Simulation summary

formula & space group & theory & total magnetic moment per atom [μ_B/atom] \\
\hline
NaMg4Nb4WRu2 & No. 123 & DFT (r2SCAN) & 0.00 \\
BaRhPdBi2 & No. 11 & r²SCAN+rVV10 & 0.00 \\
LiAg4Cd7In4Se15I & P1 & HSEsol & 0.00 \\
Ta2Sb3S4 & No. 11 & r²SCAN+D4 & 0.00 \\